{"formula": "Cu2ZnSnSe4", "sg": "I-42m", "case": "In substituting for Cu, 1 in 10", "xc": "LDA", "remark": "doubtful: it includes the strain energy of another functional's geometry", "substitutional energy [eV]": 0.4}
{"formula": "VPd2Ag", "sg": "P4/mmm", "case": "Pt substituting for Pd, 1 in 16", "xc": "r2SCAN", "substitutional energy [eV]": -0.5}
{"formula": "Zn4S2SeTe", "sg": "P-4m2", "case": "P(S) center, 1 in every 8 substituted", "xc": "PBEsol", "substitutional energy [eV]": 1.8}
{"formula": "InGa3As3Sb", "sg": "P3m1", "case": "Si(Ga) center (next to 1 As and 3 Sb), 1 in every 12 substituted", "xc": "r2SCAN", "remark": "doubtful", "substitutional energy [eV]": 1.2}
{"formula": "Ga2S2Te", "case": "I(Te) center in a sheet, 1 in every 12 substituted", "xc": "PBEsol", "substitutional energy [eV]": -0.6}
{"formula": "GeSi3C3Sn", "sg": "C2", "case": "N(C) center (site 4 of 4), 1 in every 12 substituted", "xc": "MACE-MPA-0 (machine-learned potential)", "substitutional energy [eV]": -0.6}
{"formula": "InGa4N5", "sg": "Cm", "case": "Al(Ga) center (site 3 of 4), 1 in every 12 substituted", "xc": "optB88-vdW", "remark": "doubtful: it includes the strain energy of another functional's geometry", "substitutional energy [eV]": -2.1}
{"formula": "Ca2CuO3", "sg": "Immm", "case": "Ga(Cu) center, 1 in every 5 substituted", "xc": "PBEsol", "substitutional energy [eV]": -1.0}
{"formula": "Y2InN", "sg": "R-3m", "case": "C(N) center, 1 in every 7 substituted", "xc": "HSE06", "substitutional energy [eV]": 2.3}
{"formula": "Sc6RhAs2", "sg": "P31m", "case": "Ti(Sc) center (12-fold site), 1 in every 18 substituted", "xc": "HSE06", "substitutional energy [eV]": 0.1}
{"formula": "Nb2GaC MAX phase", "sg": "P63/mmc", "case": "Mg substituting for Ga, 1 in 8", "xc": "N12", "remark": "doubtful: it includes the strain energy of another functional's geometry", "substitutional energy [eV]": 1.3}
{"formula": "Ba2IrO4", "sg": "I4/mmm", "case": "C substituting for O (next to 1 Ir), 1 in 20", "xc": "PBEsol", "substitutional energy [eV]": 5.8}
{"formula": "corundum-type V2O3", "sg": "R-3c", "case": "N substituting for O, 1 in 24", "xc": "r2SCAN", "substitutional energy [eV]": 2.8}
{"formula": "La6Sn2Te3S", "sg": "P-1", "case": "Sr(La) center (next to 2 S, 1 Sn and 3 Te), 1 in every 18 substituted", "xc": "HSE06", "remark": "doubtful: it includes the strain energy of another functional's geometry", "substitutional energy [eV]": 0.1}
{"formula": "Sn2PtSe6", "sg": "C2/m", "case": "P substituting for Se (next to 1 Pt and 2 Sn), 1 in 18", "xc": "MS1", "remark": "doubtful: it includes the strain energy of another functional's geometry", "substitutional energy [eV]": 1.7}
{"formula": "Pt4AuSn", "sg": "P2_1/m", "case": "Ag(Pt) center (next to 1 Au, 10 Pt and 1 Sn), 1 in every 16 substituted", "xc": "PBEsol", "substitutional energy [eV]": 0.0}
{"formula": "Ni2AgTe3", "sg": "P-3m1", "case": "S(Te) center, 1 in every 18 substituted", "xc": "PBEsol", "substitutional energy [eV]": -0.4}
{"formula": "AgCu2O4", "sg": "C2/c", "case": "Pt(Cu) center, 1 in every 8 substituted", "xc": "HSE06", "substitutional energy [eV]": -0.4}
{"formula": "RbK2SbBr6", "sg": "R3", "case": "Se substituting for Br (site 2 of 2), 1 in 18", "xc": "HSE06", "substitutional energy [eV]": 2.3}
{"formula": "Rh2O3(II)-type Al2O3", "case": "In(Al) center, 1 in every 16 substituted", "xc": "LDA", "remark": "doubtful: it includes the strain energy of another functional's geometry", "substitutional energy [eV]": 4.8}
{"formula": "InSnI3", "sg": "Cmcm", "case": "Te(I) center (site 2 of 2), 1 in every 18 substituted", "xc": "MACE-MPA-0 (machine-learned potential)", "substitutional energy [eV]": 1.0}
{"formula": "AgTaCl6", "sg": "R-3", "case": "Ni substituting for Ag, 1 in 4", "xc": "MACE-MPA-0 (machine-learned potential)", "substitutional energy [eV]": 0.2}
{"formula": "Mg5ZnO6", "sg": "R32", "case": "Cd(Zn) center, 1 in every 4 substituted", "xc": "HSE06", "remark": "doubtful: it includes the strain energy of another functional's geometry", "substitutional energy [eV]": 1.5}
{"formula": "In4SnSe8", "sg": "R3m", "case": "I substituting for Se (next to 3 In), 1 in 16", "xc": "BEEF-vdW", "remark": "doubtful: it includes the strain energy of another functional's geometry", "substitutional energy [eV]": -0.4}
{"formula": "Sc3MnS6", "sg": "R3", "case": "Pb substituting for Sc (site 1 of 3), 1 in 9", "xc": "HSE06", "substitutional energy [eV]": 5.0}
{"formula": "Fe2Pd5", "sg": "P-1", "case": "Al(Fe) center, 1 in every 8 substituted", "xc": "HSE06", "remark": "doubtful: the cells may be in different spin or electronic states, so their differences needn't come from the stated change", "substitutional energy [eV]": -1.8}
{"formula": "HgZn3SeTe3", "sg": "Amm2", "case": "Al substituting for Zn (next to 1 Se and 3 Te), 1 in 12", "xc": "vdW-DF", "remark": "doubtful: it includes the strain energy of another functional's geometry", "substitutional energy [eV]": 0.1}
{"formula": "Ti2WNi", "sg": "Fm-3m", "case": "Mo(Ti) center, 1 in every 16 substituted", "xc": "r2SCAN+SOC", "remark": "doubtful: it includes the strain energy of another functional's geometry", "substitutional energy [eV]": 0.5}
{"formula": "Sn2SSe3", "sg": "P3m1", "case": "Al(Sn) center (site 1 of 4), 1 in every 12 substituted", "xc": "r2SCAN+D3(BJ)", "substitutional energy [eV]": -0.3}
{"formula": "A15 Nb3Al", "sg": "Pm-3n", "case": "Pd substituting for Al, 1 in 16", "xc": "r2SCAN+rVV10", "substitutional energy [eV]": -0.1}
{"formula": "rhombohedral Bi", "sg": "R-3m", "case": "Ge substituting for Bi, 1 in 32", "xc": "HSE06", "remark": "doubtful", "substitutional energy [eV]": 0.8}
{"formula": "Ga3AlAsSb3", "sg": "Pmm2", "case": "Pb(Ga) center (next to 4 Sb), 1 in every 12 substituted", "xc": "r2SCAN", "substitutional energy [eV]": 1.5}